Computed values

According to DFT (r2SCAN), Fe2 Nb1 Zr3 (space group P4/mmm, no. 123) has a calculated energy gap of 0.00 eV.
According to r2SCAN+D3(BJ), Ag4Ga4Se7Te (space group P3m1) has a D(E) averaged from about 0.4 eV below to about 0.4 eV above E$_F$ of 0.429 states/eV per atom.
At the SCAN+rVV10 level, NbIr2Al5 (space group I4/mmm) shows a ΔE$_f$ of -0.81 eV per atom.
According to r2SCAN+D3(BJ)-ATM, K2CdTiO4 (space group I-4) (+1.12% shear strain between [001] and [110]) has an average electron effective mass of 0.71 m_e.
At the DFT (PBEsol) level, Ge1 Li2 Ra1 Se4 (space group I$\bar{4}$2m, no. 121) (uniaxial ε_[100] = -2.4%, ε$_⊥$ = 0) shows a directional harmonic mean hole mass ⟨1/m$_h$*⟩⁻¹ of 0.757 m_e, an E$_{strain}$ of 3.183 meV atom⁻¹ and a stress along the uniaxial loading direction (positive for tension) of -1.604 GPa.
At the DFT (PBEsol) level, CaC$_2$-II shows a calculated energy gap of 1.73 eV.
At the DFT (r2SCAN) level, Cs2UO4 (space group I4/mmm) shows a mean atomic volume of 20.7 Å³/atom.
At the DFT (r2SCAN) level, Co2 Cu1 Ni1 (space group P2$_1$/m, no. 11) (+1.5% [100] uniaxial strain) shows a D(E) averaged from about 0.2 eV below to about 0.2 eV above E$_F$ of 0.900 states/eV per atom, a spin polarization P close to the Fermi level of -67.02 %, a maximum local spin moment of 1.975 Bohr magnetons, an E$_{strain}$ of 1.837 meV atom⁻¹ and a stress along the uniaxial loading direction (positive for tension) of 3.352 GPa.
At the PET-MAD-S 1.6 (machine-learned potential) level, Bi2 In9 Sn1 (space group P4/mmm, no. 123) shows a mean atomic volume of 27.3 Å³/atom.
According to rev-vdW-DF2, Sb1 Se2 (space group C2/m, no. 12) (+2% (001) biaxial strain) has a mean atomic volume of 29.3 Å³/atom.
At the hybrid DFT (HSE06) level, Ag1 Al1 Se2 Si1 Te2 (space group C2, no. 5) (ordered C2 structure with 33% unlike-atom pairs) shows a density of 4.740 g cm⁻³, a mean NN distance of 2.425 angstrom, a lattice constant a of 8.873 angstrom, a lattice parameter b of 10.52 angstrom, a cell parameter along the c axis of 13.54 angstrom and an interaxial angle β in the conventional cell of 106.7 degrees.
At the hybrid DFT (HSE06) level, ordered ZrAuAl$_{0.25}$Ga$_{0.75}$ (space group P$\bar{4}$3m, no. 215) shows a calculated energy gap of 0.98 eV.